DFT results

BiScO4 in Cmmm / DFT (r2SCAN) / B0: 166 GPa